First-principles data

## RuRh (P-3m1)
vdW-DF2 results
calculated Eg: 0.00 eV